First-principles data

We ran DFT (r2SCAN) on the ordered AlP0.4As0.6 (11-20) surface (space group R3m) (4.0 Å thick film) and found that its computed band gap is 2.47 eV.

When the (10-10) face of La-Pt-In compound LaPtIn (space group P-62m) (19.8 Å thick film) is calculated with DFT (r2SCAN), the D(E) averaged from about 0.2 eV below to about 0.2 eV above EF is 0.738 states/eV per atom.

We ran rVV10 on GeBiInTe4 (space group R3m) and found that its volume per atom is 32.6 Å3/atom.

When a carbon atom occupying a phosphorus lattice site (CP) in Al2NP (space group P3m1) (substituted fraction x = 1/9) is calculated with DFT (PBE), the computed HOMO-LUMO gap is 0.000 eV.

When the (001) face of magnesium oxide MgO (space group Fm-3m) (10.5 Å thick film) is calculated with PBE+D2, the valence band maximum below the vacuum level is 5.23 eV. In experiments on MgO (Fm-3m), the ionisation energy is 6.7 eV (MIES).

When the (001) face of Mg-Pb compound MgPb (space group Pmma) (16.0 Å thick film) is calculated with DFT (PBEsol), the work function Φ is 3.90 eV.

We ran DFT (LDA) on a two-dimensional crystal of rhombohedral MoS2 (layer count 2) (remark: doubtful) and found that its E_vac − E_CBM is 4.32 eV. When MoS2 (P63/mmc) is measured, the electron affinity is 4 eV.

When In3Ga2As5 (space group Cm) is calculated with DFT (PBEsol) (remark: doubtful: it relaxed to a cell whose proportions differ from the given one's by over 8%), the computed band gap is 0.00 eV.

We ran r2SCAN+rVV10 on PtNiAl3 (space group P3m1) and found that its E_form is -0.83 eV/atom.

We ran MACE-MPA-0 (machine-learned potential) on the Ru-Cu-Al compound RuCuAl4 (space group I422) and found that its volume per atom is 15.4 Å3/atom.

We ran PET-MAD-S 1.6 (machine-learned potential) on the tin germanide SnGe2 (space group C2/m) and found that its volume per atom is 26.9 Å3/atom.

When ordered Mg0.5Cd0.5 (space group P3m1) is calculated with PW91, the D(E) averaged from about 0.4 eV below to about 0.4 eV above EF is 0.376 states/eV per atom.

When the (110) face of Mg-Ti-Ag-Tl compound MgTiAgTl (space group F-43m) (4.8 Å thick film) is calculated with PET-OMat-S (machine-learned potential), the specific surface energy is 0.72 J/m².

When ordered Sc0.75In0.25N (space group R-3m) is calculated with DFT (PBE), the computed band gap is 0.67 eV.

When Sc3Al2N5 (space group R-3m) is calculated with DFT (PBEsol), the a-axis length is 3.053 Å and the unit-cell parameter c is 37.34 Å.

We ran AM05 on a neutral Mg vacancy (next to 4 Ga and 4 K) in K2Mg3Ga3 (space group R3m) (32-atom cell, from the pure elements) (remark: doubtful: it includes the strain energy of another functional's geometry) and found that its formation enthalpy is -1.01 eV.

We ran DFT (LDA) on the (110) face of Rh-Al compound RhAl3 (space group P4/mmm) (8.1 Å thick film) and found that its work function Φ is 4.72 eV.

We ran PET-OMat-S (machine-learned potential) on the (100) face of scandium niobium silicide ScNbSi2 (space group Pmn21) (7.3 Å thick film) and found that its specific surface energy is 1.66 J/m².

When the potassium tin lead iodide K8SnPbI12 (space group P2/m) is calculated with PBE0, the computed band gap is 4.02 eV.

When a nitrogen atom occupying a selenium lattice site (NSe) (site 3 of 3) in ordered MoSe1.5Te0.5 (space group P3m1) ((0001)-oriented, in-plane biaxial strain of -1.5%, 1 of 12 sites doped) is calculated with DFT (LDA) (remark: doubtful: it includes the strain energy of another functional's geometry), the substitution energy is 0.56 eV.

We ran MACE-MPA-0 (machine-learned potential) on ordered Hf0.5Ti0.5C (space group R-3m) and found that its volume per atom is 11.5 Å3/atom.

We ran SCAN on a neutral Si interstitial in GeSi2N4 (space group I-42d) (28-atom cell) (remark: doubtful) and found that its computed largest Eg near the Fermi energy is 0.855 eV.

We ran PBE+D3 on a two-dimensional crystal of BiSb3Se2Te4 and found that its valence band maximum below the vacuum level is 5.11 eV.

We ran DFT (PBE) on the (11-20) face of lanthanum copper germanide LaCuGe (space group P63/mmc) (8.6 Å thick film) and found that its work function Φ is 3.12 eV.